According to MACE-MPA-0 (machine-learned potential), HfZrTi2N4 (space group Pmmm) (+1.6% biaxial strain in the (010) plane, other dimensions held) has a lowest zone-center optical phonon frequency (negative if imaginary) of 41.72 cm-1.